compound & space group & system & theory & remark & result \\
\hline
Nb3Co2In3 intermetallic & P-62m, no. 189 & - & DFT (PBEsol) & - & elastic constant C13 121.6 GPa; elastic constant C33 212.4 GPa; elastic constant C44 83.54 GPa; largest spin moment on one atom 0.787 μB; Poisson's ratio (Hill average) 0.301; longitudinal speed of sound in a polycrystal 5.265 km/s \\
Ir2PtCuAl4 intermetallic & C222, no. 21 & - & DFT (PBEsol) & - & bulk modulus 202 GPa \\
yttrium boride Y2B & R-3m, no. 166 & - & PET-OMat-S (machine-learned potential) & doubtful: it relaxed to a cell whose proportions differ from the given one's by over 8% & volume 25.9 Å³ per atom \\
BC4CuN4 & P-43m, no. 215 & - & DFT (PBEsol) & without LO-TO splitting & highest zone-center phonon frequency 2266 cm⁻¹ \\
O2TeY2 & I4/mmm, no. 139 & biaxially strained by -1.6% in the (110) plane & B3PW91 & - & theoretical band gap 2.19 eV \\
γ-CuTi-type AgTi & - & - & BEEF-vdW & without LO-TO splitting & highest zone-center phonon frequency 293 cm⁻¹ \\
sodium bismuth sulfide Na3BiS4 & I-42m, no. 121 & - & HSE06 hybrid DFT & - & theoretical smallest direct gap 2.439 eV \\
Cu2SnBr6 & R-3 & at 2 GPa & rVV10 & - & volume 25.8 Å³ per atom \\